Computed values

1. RbIO4 [I41/a]: r²SCAN elastic stiffness constant C11 35.3 GPa, elastic stiffness constant C12 20.1 GPa, elastic stiffness constant C13 15.3 GPa, elastic stiffness constant C33 33.3 GPa, elastic stiffness constant C44 12.3 GPa, elastic stiffness constant C66 15.8 GPa
2. AuSn [Pnma]: r²SCAN elastic stiffness constant C44 22.1 GPa, elastic stiffness constant C55 17.6 GPa, elastic stiffness constant C66 25.8 GPa
3. Co2MoGa [P4/mmm, no. 123]: r²SCAN elastic stiffness constant C11 284 GPa, elastic stiffness constant C12 68.1 GPa, elastic stiffness constant C13 149 GPa, elastic stiffness constant C33 269 GPa, elastic stiffness constant C44 153 GPa, elastic stiffness constant C66 105 GPa
4. TiMo3Mn2B4 [Amm2]: r²SCAN elastic stiffness constant C11 453 GPa, elastic stiffness constant C12 166 GPa, elastic stiffness constant C13 162 GPa, elastic stiffness constant C22 483 GPa, elastic stiffness constant C23 95.7 GPa, elastic stiffness constant C33 464 GPa
5. HoNiGe2 [Cmcm, no. 63]: r²SCAN elastic stiffness constant C44 62.8 GPa, elastic stiffness constant C55 51.4 GPa, elastic stiffness constant C66 45.3 GPa
6. wurtz-stannite Cu2HgSiS4: r²SCAN elastic stiffness constant C11 121 GPa, elastic stiffness constant C12 61.1 GPa, elastic stiffness constant C13 53.4 GPa, elastic stiffness constant C22 115 GPa, elastic stiffness constant C23 49.4 GPa, elastic stiffness constant C33 154 GPa
7. C14H20CoN18S2 [P-1, no. 2]: r2SCAN+rVV10 elastic stiffness constant C44 7.9 GPa, elastic stiffness constant C55 6.5 GPa, elastic stiffness constant C66 8.8 GPa, elastic stiffness constant C14 0.3 GPa, elastic stiffness constant C15 -2.1 GPa, elastic stiffness constant C16 -5.7 GPa
8. TaWIr2 [Pmma, no. 51]: r²SCAN elastic stiffness constant C44 155 GPa, elastic stiffness constant C55 231 GPa, elastic stiffness constant C66 185 GPa